Formula & Symmetry & System & Theory & Result \\
\hline
ScRh6P4 & #174 & - & PBEsol & density of states within about 0.4 eV of the Fermi level 0.471 states/eV per atom \\
LiBiF4 & I41/a & (101) surface, 4.8 Å film & SevenNet-0 (machine-learned potential) & surface energy 0.48 J/m² \\